First-principles data

Crystal	Space group	Case	Functional	Remark	Calculated band gap [eV]	experiment
TiS2 (titanium disulfide)	R3m, No. 160	-	r2SCAN+D3(BJ)	doubtful: the gap is so narrow that the bands may be crossed or inverted	0.07	TiS2 (CdI2 type, P-3m1): band gap 0.3 eV (single crystal)
LiAlSi2O6	C222, No. 21	-	GW (G₀W₀@PBEsol)	-	7.93	-
intermetallic Co7Cu	Imm2, No. 44	(100) surface, 6.1 Å slab	DFT-PBEsol	-	0.00	-
HfZr2Cu	P4/mmm	(110) surface, 6.7 Å film	DFT-HSE06	-	0.00	-
cesium bismuth fluoride Cs2BiF6	P-3m1, No. 164	-	HISS	-	0.00	-
intermetallic Mn6In3GaAl2	Cm, No. 8	-	PBEsol+DMFT	-	0.00	-
ruthenium silicide Ru2Si	C2/m, No. 12	(001) surface, 10.8 Å slab	DFT-r2SCAN	-	0.00	-
rhenium gallium silicide ReGaSi	P4/nmm, No. 129	(110) surface, 4.5 Å slab	vdW-DF-C09	-	0.00	-
Mg8SiSn3	-	(111) film, about 12 Å thick	DFT-HSE06	-	0.67	-
V2MoFe	Fm-3m	(110) surface, 4.1 Å film	HISS+SOC	-	0.00	-
barium magnesium oxide BaMgO2	Pnma, No. 62	(001) surface, 18.0 Å slab	HISS+SOC	-	4.89	-
intermetallic LuRhSn	P-62m, No. 189	(10-10) surface, 19.5 Å slab	HSE12s	-	0.00	-